1. gaseous TiCl3(OH), name: trichloro(hydroxo)titanium: ωB97M-V//ωB97X-D3(BJ) Ti 3d character of the excess-electron orbital in the relaxed anion 74 %, Cl 3p character of the excess-electron orbital in the relaxed anion 16 %, proportion of the additional electron's orbital in the relaxed negative ion not described by the free atoms' occupied shells 9 %, root-mean-square (RMS) radius of the orbital occupied by the extra electron in the geometry-optimized anion 1.3 Å
2. gaseous TiBr3, name: titanium tribromide: ωB97M-V//ωB97X-D3(BJ) Ti 3d character of the excess-electron orbital in the relaxed anion 84 %, Br 4p character of the excess-electron orbital in the relaxed anion 10 %, proportion of the additional electron's orbital in the relaxed negative ion not described by the free atoms' occupied shells 6 %, root-mean-square (RMS) radius of the orbital occupied by the extra electron in the geometry-optimized anion 1.2 Å